MnFeP2 in Pmc21, orthorhombic by r2SCAN -> cell volume per atom 11.8 A^3/atom
K3Cu2PdF9 in P4/mmm, tetragonal by r²SCAN+U -> cell volume per atom 13.9 A^3/atom
Nb12GaSn3 in Pmmm, orthorhombic by r2SCAN -> cell volume per atom 18.3 A^3/atom
LaPt4Ga in P-6m2, hexagonal by r2SCAN -> cell volume per atom 18.6 A^3/atom
CuAl3Se5 in P1, triclinic by r2SCAN -> cell volume per atom 23.4 A^3/atom
Hf2ZrNiPt2Al3 in Amm2 by r2SCAN -> cell volume per atom 16.9 A^3/atom
La3RuBi in P63/mmc, hexagonal by r²SCAN+rVV10 -> cell volume per atom 29.8 A^3/atom
Cu2ZnO4 in Pbcm, orthorhombic by r2SCAN -> cell volume per atom 9.7 A^3/atom
Ag(PF6)2 in P-1, triclinic by r²SCAN+rVV10 -> cell volume per atom 11.8 A^3/atom
SrLa2Cr2O7 in I4/mmm, tetragonal by r²SCAN+U -> cell volume per atom 12.7 A^3/atom
Mg7In2Ga2 in C2/m by r2SCAN -> cell volume per atom 21.8 A^3/atom
YIrGa2 in Cmcm by r2SCAN -> cell volume per atom 18.3 A^3/atom